First-principles data

Within r2SCAN+rVV10, Ge<sub>2</sub>SnCl<sub>7</sub>F (Cm) is found to have an electron effective mass of 0.73 m₀.
In<sub>3</sub>PtAu<sub>2</sub> (P4/mmm) was studied in DFT (r2SCAN), where its density of states within about 0.2 eV of the Fermi energy equals 0.336 states/eV per atom, its single-crystal elastic constant C11 equals 122.0 GPa, its single-crystal elastic constant C12 equals 87.56 GPa, its single-crystal elastic constant C13 equals 101.5 GPa, its single-crystal elastic constant C33 equals 162.4 GPa and its single-crystal elastic constant C44 equals 20.81 GPa.
Within v2-sregTM, TiNi<sub>3</sub> (Fm-3m) is found to have a reflectance at 589 nm of 54.72 %, a refractive index at 589 nm of 3.994, an absorption index k at 589 nm of 3.216, a refractive index at 193 nm of 0.710 and an absorption index k at 193 nm of 1.659.
Within DD-r2SCANH, C<sub>20</sub>H<sub>8</sub>S<sub>2</sub> (P2<sub>1</sub>/c) (under 4.5 GPa) is found to have a theoretical minimum direct energy gap of 2.908 eV.
BaSrGe<sub>4</sub>O<sub>6</sub> (Amm2) was studied in DFT (PBEsol), where its electron effective mass equals 0.30 m₀.
C<sub>2</sub>H<sub>8</sub>MgN<sub>2</sub>O<sub>4</sub>S<sub>2</sub> (P2<sub>1</sub>/c) was studied in PBEsol+D3(BJ), where its theoretical minimum direct energy gap equals 4.276 eV.
Within DFT (PBEsol), MgTaRh2 (Fm-3m) is found to have a density of states within about 0.2 eV of the Fermi energy of 0.752 states/eV per atom, a mean Fermi velocity ⟨v<sub>F</sub>⟩ of 3.112 10⁵ m/s, a single-crystal elastic constant C11 of 192.3 GPa, a single-crystal elastic constant C12 of 211.7 GPa and a single-crystal elastic constant C44 of 92.45 GPa.
Within rSCAN, CsKSn<sub>2</sub>As<sub>2</sub> (P3m1) is found to have a V/N of 33.9 Å3/atom.
Within hybrid DFT (HSE06), Pd<sub>4</sub>Ni<sub>4</sub>Si<sub>3</sub>Ge (I4mm) is found to have a V/N of 12.7 Å3/atom.
Ni<sub>2</sub>AgCuAl<sub>6</sub> (P3m1) (shear strain of +3% between the [0001] and [11-20] directions) was studied in DFT (PBEsol), where its density of states within about 0.2 eV of the Fermi energy equals 0.209 states/eV per atom, its total energy per atom referenced to zero strain equals 3.033 meV atom⁻¹ and its shear stress component equals 2.261 GPa.
MgHg3Se4 (C2/m) was studied in PET-MAD-S 1.6 (machine-learned potential), where its wavenumber of the lowest-lying optical phonon at the Brillouin zone centre (negative if imaginary) equals -40.73 cm^-1.
Within GFN1-xTB (tight binding), GaAl<sub>3</sub>P<sub>3</sub>As (Pm) is found to have a V/N of 21.7 Å3/atom.
CoPt<sub>2</sub>Ni (P4/mmm) was studied in DFT (LDA) (remark: doubtful: it includes the strain energy of another functional's geometry), where its formation enthalpy equals -0.06 eV atom⁻¹.
Within MACE-MPA-0 (machine-learned potential), CuPtO<sub>3</sub> (Cmmm) is found to have a bulk modulus of 141 GPa.
K2AgCoCl6 (P-3m1) was studied in DFT (PBEsol), where its V/N equals 25.6 Å3/atom.
Within DFT (PBEsol), BaSr<sub>3</sub>Zr<sub>4</sub>O<sub>12</sub> (P-42m) (remark: doubtful) is found to have a directional harmonic mean hole mass ⟨1/m<sub>h</sub>*⟩⁻¹ of 3.421 m₀.
Within hybrid DFT (HSE06), CoAg<sub>2</sub>AuIn<sub>2</sub> (P-4m2) is found to have a density of states within about 0.2 eV of the Fermi energy of 0.281 states/eV per atom.
Within PET-MAD-S 1.6 (machine-learned potential), Sc<sub>2</sub>Sn<sub>3</sub> (Immm) is found to have a bulk modulus of 72 GPa.
Within MGGAC, Ga<sub>8</sub>P<sub>7</sub>As (Fmm2) is found to have a directional harmonic mean hole mass ⟨1/m<sub>h</sub>*⟩⁻¹ of 0.266 m₀.
Within rVV10, C<sub>4</sub>H<sub>9</sub>AsO<sub>4</sub>S (Pc) (remark: doubtful) is found to have an electron effective mass of 1.70 m₀.
Within hybrid DFT (HSE06), RbBeAs (P63/mmc) is found to have a V/N of 24.4 Å3/atom.
Within DFT (r2SCAN), RhCo2Ir2Al5 (P4/mmm) (on the lattice of RhCo2Ni2Al5) is found to have a density of states within about 0.2 eV of the Fermi energy of 0.176 states/eV per atom, a near-E<sub>F</sub> spin polarization of 45.48 %, a G<sub>H</sub> of 152.6 GPa, an isotropic Young's modulus in the Voigt–Reuss–Hill (VRH) scheme of 387.3 GPa, a single-crystal elastic constant C11 of 475.9 GPa and a single-crystal elastic constant C12 of 181.2 GPa.
YIn2Ga2As5 (Immm) was studied in MACE-MPA-0 (machine-learned potential), where its V/N equals 22.2 Å3/atom.
Within MACE-MPA-0 (machine-learned potential), ScCd3AlO6 (R3m) is found to have a G<sub>H</sub> of 29.92 GPa, an isotropic Young's modulus in the Voigt–Reuss–Hill (VRH) scheme of 83.12 GPa, a single-crystal elastic constant C11 of 163.8 GPa, a single-crystal elastic constant C12 of 92.91 GPa, a single-crystal elastic constant C13 of 96.01 GPa and a single-crystal elastic constant C33 of 248.7 GPa.